Compound  Case  Theory  Remark  a_iso(¹⁴N) [MHz]  Axial part b of the ¹⁴N hyperfine interaction (A∥ = a_iso + 2b) [MHz]  CQ(¹⁴N) [MHz]  ∫(ρ↑ − ρ↓) dV over the atom's Voronoi cell [electrons]
aluminum nitride  Ge–Ge complex (Ge_Al–Ge_Al), charge +1, spin 1/2, about Cs symmetry, nucleus: N with 3 Al at 1.87 to 1.91 Å and 1 Ge at 1.96 Å, 1.96 Å from the atom with the most spin  PBEsol on HSE06 geometries  this charge is never the stable one  59.3  5.22  1.56  0.120